Computed values

* rutile VO₂ [No. 136], 5 GPa: r2SCAN+SOC density of states within about 0.2 eV of the Fermi energy 0.438 states/eV per atom, max. atomic spin moment m_s 1.107 Bohr magnetons, maximum absolute local orbital moment 0.021 Bohr magnetons
* Zr₂Se₃Te [No. 156]: HSE06+D3(BJ) density of states within about 0.2 eV of the Fermi energy 0.130 states/eV per atom, G_Hill 30.22 GPa, VRH Young's modulus 72.54 GPa, elastic tensor component C11 108.4 GPa, elastic tensor component C12 20.65 GPa, elastic tensor component C13 13.45 GPa
* Ti-Rh-Ni-Al compound TiRhNiAl [No. 216]: r2SCAN density of states within about 0.2 eV of the Fermi energy 0.817 states/eV per atom, ⟨v_F⟩ 2.958 10⁵ m/s, Drude plasma energy ħω_p averaged over directions 3.939 eV, directionally averaged resistivity–mean free path product 10.10 10⁻¹⁶ Ω m²
* Zr₄InGeN₂ [No. 187]: WC density of states within about 0.2 eV of the Fermi energy 0.422 states/eV per atom
* SbTe₅ [No. 10], biaxially strained by +2% in the (001) plane: HSEsol (remark: doubtful: the k-mesh, or the interpolation on it, may be too coarse) density of states within about 0.2 eV of the Fermi energy 0.329 states/eV per atom
* Nb-Ta-Al compound NbTaAl₆ [No. 123]: HISS (remark: doubtful: the average over energy may be far from the value at the Fermi level itself, and can even change the other way) density of states within about 0.2 eV of the Fermi energy 0.080 states/eV per atom
* Ti-Ta-Pb compound Ti₂TaPb [No. 123]: r2SCAN density of states within about 0.2 eV of the Fermi energy 0.625 states/eV per atom, ⟨v_F⟩ 3.916 10⁵ m/s, G_Hill 61.30 GPa, VRH Young's modulus 159.0 GPa, elastic tensor component C11 190.2 GPa, elastic tensor component C12 121.5 GPa
* Ba-Sc-Al compound BaScAl [No. 139]: PBEsol (remark: doubtful: the average over energy may be far from the value at the Fermi level itself, and can even change the other way) density of states within about 0.2 eV of the Fermi energy 0.770 states/eV per atom
* orthorhombic Cu₂GeSe₃ [No. 44], biaxially strained by -0.5% in the (010) plane: TM density of states within about 0.2 eV of the Fermi energy 0.131 states/eV per atom
* Zr-Al compound ZrAl₃ [No. 221], 12 GPa: r2SCAN+SOC density of states within about 0.2 eV of the Fermi energy 0.387 states/eV per atom
* La-In-Ga-Sn compound LaInGaSn [No. 47]: r2SCAN+SOC density of states within about 0.2 eV of the Fermi energy 0.465 states/eV per atom
* niobium molybdenum nitride NbMoN₂ [No. 58]: r2SCAN density of states within about 0.2 eV of the Fermi energy 0.444 states/eV per atom
* CuAlSe2 [R3m]: r2SCAN+D3(BJ)-ATM density of states within about 0.2 eV of the Fermi energy 0.056 states/eV per atom, ΔE (vs. I4̄2d phase) 99.26 meV atom⁻¹
* La-Co-Pd compound LaCo₃Pd₂ [No. 65], -3% axial strain in the [010] direction: LDA density of states within about 0.2 eV of the Fermi energy 1.204 states/eV per atom, spin polarization near E_F -69.25 %, max. atomic spin moment m_s 1.512 Bohr magnetons
* RuNiAgAl2 [I4mm], +2.25% biaxial strain in the (001) plane: LDA (VWN) density of states within about 0.2 eV of the Fermi energy 0.414 states/eV per atom
* AgCu6In [P-6m2]: r2SCAN-L density of states within about 0.2 eV of the Fermi energy 0.234 states/eV per atom